DFT results

- Y₄ZnSe₂ (C2/m, no. 12): r2SCAN+rVV10 mean Bader charge (Y) 1.36 e, mean Bader charge (Zn) -2.14 e, mean Bader charge (Se) -1.64 e
- La₃MgTi₄O₁₂ (P1, no. 1): r2SCAN+U mean Bader charge (La) 2.12 e, mean Bader charge (Mg) 1.77 e, mean Bader charge (Ti) 2.12 e, mean Bader charge (O) -1.39 e